DFT (LDA) run on TiMn2Fe5 in I4/mmm, at 2.5 GPa (remark: doubtful) finished: magnetocrystalline anisotropy (positive for an easy axis) = 0.023 meV/atom, magnetocrystalline anisotropy per volume (positive for an easy axis) = 0.353 MJ/m³, orbital moment of the most magnetic element = 0.028 μB
DFT (LDA) run on MnTeS2 in R-3m, -1% biaxial strain in the (0001) plane (remark: doubtful) finished: magnetocrystalline anisotropy (positive for an easy axis) = -0.164 meV/atom